formula, symmetry, system, method, remark, result
amorphous InGaZnO4 (cooled at 3 K/ps), -, "Ga atom (bonded to 5 O; 3.14 Å from the defect) at an O vacancy holding two H (charge +2; as one H on metal and a hydroxyl; the missing O was bonded to 3 In and 1 Zn; nearest metals In at 2.1 Å, In at 2.1 Å, In at 2.6 Å, Zn at 2.7 Å and Ga at 3.2 Å)", HSE06 on r²SCAN geometries, "such values missed their lab check; a learned potential made the glass; the sign means little, as η is near 1", NQCC C_Q for Ga-71 -17.2 MHz
"Si(111), H-capped at every top Si atom, with I in place of 0.9 H per nm²", -, 1.15 nm² cell, r²SCAN+rVV10, -, total number of ruptured back bonds in the cell 0.0
elementary step cyclo-CH(O)CHCHCHCH* → (Cp)* + O* over Ir(111), -, -, harmonic transition-state theory on RPBE//rev-vdW-DF2, -, "log10(kf/s⁻¹) at 200 °C 1.2; log10(kf/s⁻¹) at 300 °C 3.3; log10(kf/s⁻¹) at 400 °C 4.8; log10 of the site-normalized backward rate constant in s⁻¹ at unit coverages, 300 °C -0.6"
CH3NHCH2* → CH3NHCH* + H* on Mo(110), -, -, harmonic transition-state theory on rev-vdW-DF2, this method missed its lab check on barriers, "log10(kf/s⁻¹) at 200 °C 8.7; log10(kf/s⁻¹) at 300 °C 9.5; log10(kf/s⁻¹) at 400 °C 10.0; log10 of the site-normalized backward rate constant in s⁻¹ at unit coverages, 300 °C 5.2"
α-quartz SiO2, -, "Re(Si) center, charge -1, spin 2, about C2 symmetry, nucleus: Re with 4 O at 1.95 to 1.98 Å, part of the defect and with the most spin", DD-PBE0 on HSE06 geometries, "transition-metal guests' couplings missed their lab check; the ground state is unsure; the orbital term is left out, and may be large", isotropic ¹⁸⁷Re hyperfine coupling a 846 MHz; axial ¹⁸⁷Re hyperfine coupling b (A∥ = a + 2b) -4.92 MHz
surface reaction TaNI2(ads) + H(ads) → TaNI(ads) + HI(ads) on N-terminated ε-TaN(10-11), -, -, r²SCAN+rVV10//rev-vdW-DF2, "the same calculation in rev-vdW-DF2 missed its lab check; only an estimate, as no saddle converged", "ETS − EIS, with the reactants adsorbed separately as the initial state 2.65 eV"
single Ru adatom on the Ru_0.75Zn_0.25 surface alloy on Ru(0001) (alloyed in the top layer only), -, -, r²SCAN+rVV10, this method missed its lab check on metal adatoms; the slab's magnetism may be an artefact; the added element's arrangement is assumed, adatom binding energy relative to the free atom (negative = bound) -5.350 eV
Ti(cyclo[CCHCHCHCHCH])(C6H6) adsorbed on Si-terminated TiSi(210) (axes b < c < a), -, -, rev-vdW-DF2, -, "d_min(Ti–Si), adsorbate Ti to surface Si 2.50 Å; nearest-neighbour distance from adsorbate Ti to surface Ti 3.09 Å; d_min(C–Ti), adsorbate C to surface Ti 2.29 Å; d_min(C–Si), adsorbate C to surface Si 2.01 Å; length of the longest Ti-C bond within the adsorbed species 2.36 Å; d_max(C-C) within the adsorbate 1.46 Å"
β-Si3N4, P63/m, "Hf on Si's site next to P on Si's site, charge -3, C1 symmetry, atom: the defect's P, with 2 N as neighbours", PBEsol at r²SCAN's lattice, further local modes may be missing, Einstein wavenumber ν̃_E in the stiffest direction with the remaining atoms held fixed 399 cm-1
a 6-atom Ta cluster on monolayer h-BN, -, unreacted with the surface, PBEsol, the same calculation in r2SCAN+rVV10 missed its lab check, energy of the heaped or upright form less the flat-lying form -1.93 eV
hydroxylated monoclinic HfO2 (-111) facet with 2.3 terminal OH and 2.3 μ-OH groups per nm², -, "surface O atom (bonded to Hf, and to Hf of the adsorbate; accepting an H bond from O; 0.1 Å above the adsorbate-free surface's top heavy atom) beside reacted Hf(NMe2)4 (split into C6H18HfN3 (on Hf and O) and C2H7N (with H from the slab, with no bond to the surface)), coverage 0.76 per nm²", r²SCAN ΔSCF on r²SCAN+rVV10 geometries, "its lab check passed, but had no case like this; other products may be lower", "O 1s core ionization energy (relative to the vacuum level of the surface with no adsorbate, calibrated using one experimental peak) 534.99 eV; O 1s chemical shift referenced to the substrate's own O 1s line -0.21 eV; initial-state term of ΔEB(O 1s) relative to the substrate line -0.21 eV; relaxation contribution to the O 1s chemical shift with respect to the substrate peak 0.00 eV"
amorphous phase of In-Ga-Zn-O with 2:1:2 cation stoichiometry, -, "O atom (bonded to 1 In and 3 Zn; 3.80 Å from the defect) at interstitial H (charge +1; as a hydroxyl; nearest metals Ga at 2.4 Å, In at 2.4 Å, In at 2.7 Å, Zn at 2.8 Å and Zn at 3.0 Å)", LAK on r²SCAN geometries, such values missed their lab check; a learned potential made the glass, ¹⁷O quadrupole coupling constant (C_Q) 2.51 MHz
reaction GaCl(NH2)(g) + e⁻ → GaCl⁺(g) + NH2(g) + 2e⁻, -, -, PBE0-D3(BJ)//ωB97X-D3(BJ), not checked against measurements, thermochemical reaction threshold ΔE(0 K) 11.18 eV
monoclinic Ga2O3, -, "O(i)–O(i), charge -1, spin 1/2, about Ci symmetry, nucleus: Ga with 4 O at 1.84 to 1.88 Å, 2.48 Å from the atom with the most spin, mean of 2 alike", DD-PBE0 on HSE06 geometries, this charge is never the stable one, ⁶⁹Ga quadrupole coupling constant -14.3 MHz; site spin magnetisation (Voronoi-cell integration) 0.000 electrons
single Nb atom on free-standing graphene with a six-atom vacancy (one ring removed) whose 6 edge atoms are substituted by O, -, where it lands, r²SCAN+rVV10, the spin state depends on the k-mesh, local magnetic moment on the Nb atom from Hirshfeld partitioning 3.65 μ_B; total magnetization 3.27 μ_B
amorphous Al2O3 surface at a coverage of 7.2 OH per nm², -, "C atom (bonded to 3 F and C; one of 2 alike) of intact adsorbed hexafluoroacetylacetone (enol), coverage 0.90 per nm²", HSE06 ΔSCF on r²SCAN+rVV10 geometries, "not checked against measurements; one small patch, and a learned potential made the glass; the surface is metastable, as it has a lower form; less sure, as electrons probably drifted into a level that the hole pulls down", "C 1s binding energy shift relative to gas-phase Hhfac (C bonded to 3 F and C, at 1.34, 1.34, 1.34 and 1.52 Å from its heavy neighbors) -1.08 eV"
"aqueous conversion of [Fe(NO3)(OH)(H2O)4]⁺ (octahedral, sextet, ligand bound by 1 O) to [Fe(NO3)(OH)(H2O)3]⁺ (octahedral, sextet, ligand bound by 2 O)", -, "balanced by liquid water; ligand, in any protonation state: nitrate", PBE0-D3(BJ)/SMD//B3LYP-D4 with no outer waters, not checked against measurements; a structure keeps a stray imaginary mode, standard-state Gibbs free energy change (25 °C) -1.1 kJ mol⁻¹
zinc blende Si0.5Ge0.5, -, "V(Ge)–V(Si), an ordered alloy, charge +1, spin 1/2, about Cs symmetry, nucleus: Si with 3 Ge at 2.39 to 2.40 Å, with the most spin", HSE06, -, site spin magnetisation (Voronoi-cell integration) 0.459 electrons; Ns↑ − Ns↓ in the atom's PAW sphere 0.033 electrons; integrated p spin density inside the atomic PAW sphere 0.147 electrons; d-projected spin magnetization within the atom's PAW sphere -0.001 electrons
surface reaction MoONCl3(ads) → MoOCl3(ads) + N(ads) on the Mo/N termination of β-Mo2N(001), -, -, harmonic transition-state theory on rev-vdW-DF2, this method missed its lab check on barriers; the saddle has no imaginary mode on a rigid slab; the program warned about an electronic state, "log10(kf/s⁻¹) at 200 °C -4.6; log10(kf/s⁻¹) at 300 °C -1.6; log10(kf/s⁻¹) at 400 °C 0.5; log10 of the site-normalized backward rate constant in s⁻¹ at unit coverages, 300 °C -13.9"
a free-standing (001) film of 3 cation layers cut from polar orthorhombic (Pca21) ZrO2, -, "polar axis c, with 1 × (F⁻ added on the positive face and O replaced by F on the negative face) per 27 Å² cell", one-shot HSE06 on r²SCAN+rVV10 orbitals and geometries, not checked against measurements; the k-mesh can miss a band edge, IP of the P+ surface 6.75 eV; VBM depth below the vacuum level of the negative polar face 8.12 eV; P+ surface electron affinity 2.12 eV; electron affinity E_vac − EC on the side with negative bound polarization charge 3.50 eV; calculated band gap Eg (counting any surface states) 4.63 eV
anatase TiO2, I41/amd, "Fe on Ti's site, charge 0, spin 2, about D2d symmetry, nucleus: Ti with 6 O at 1.89 to 2.01 Å, 3.78 Å from the atom with the most spin, mean of 4 alike", r²SCAN on HSE06 geometries, hardly checked against measurements for such a metal; in a test radical the isotropic part was over 25% off the all-electron value, A_iso(⁴⁷Ti) -0.59 MHz; anisotropic HFCC b(⁴⁷Ti) in A∥ = A_iso + 2b -0.19 MHz
the reaction Al(CH3)2Cl2* + Ti(CH3)Cl2* → Ti(CH3)2Cl2* + Al(CH3)Cl2* on Al-terminated γ-TiAl(110), -, -, RPBE//rev-vdW-DF2, this method puts whole depositions too far uphill; may include the slab's own magnetism, "reaction energy relative to isolated adsorbed species, without coadsorbate interactions -0.20 eV"
"F–Cs pair (neutral atoms, isolated)", -, "lowest electronic state found, relative to the separate atoms", scalar-relativistic MP2, not checked against measurements, potential energy of interaction with the atoms 1.8 Å apart -3.031 eV; potential energy of interaction with the atoms 2 Å apart -4.739 eV
CH2Cl + I channel of gas-phase CH2ClI dissociation, -, -, B2GP-PLYP-D3(BJ)//ωB97X-D3(BJ), not checked against measurements, bond dissociation energy at 0 K 2.04 eV